orthorhombic Al3Ag in Cmmm (in the CuAl3 lattice) was studied in r2SCAN meta-GGA, where its N(E) within ~0.2 eV of E_F equals 0.329 states/eV per atom.

Within r²SCAN+rVV10, tetragonal Sn2HgPb2Te5 in P4mm is found to have a N(E) within ~0.2 eV of E_F of 0.269 states/eV per atom.